First-principles data

C on O's site near the interface of amorphous SiO2 on amorphous InGaZnO4, 1.7 Å into the amorphous InGaZnO4 from interface 1; HSE06 (remark: one site in one model; one charge is only metastable; the glass itself may hold the carrier; includes a wider rearrangement of the stack; this method missed its lab check); defect level (+2/+1) above E_V of a-InGaZnO4 3.18 eV; defect level (+2/-1) above E_V of a-InGaZnO4 3.06 eV; defect level (+1/0) above E_V of a-InGaZnO4 3.22 eV
substitutional C on an O site with added H near the amorphous HfO2/amorphous InGaZnO4 interface, a-InGaZnO4 side of interface 2, d = 3.7 Å; r2SCAN (remark: one site in one model; one charge is only metastable; the glass itself may hold the carrier; the passivant doesn't stay bonded at the defect; includes a wider rearrangement of the stack; its depth differs with its charge; the same calculation in HSE06 missed its lab check); defect level (+7/+5) above E_V of a-InGaZnO4 1.57 eV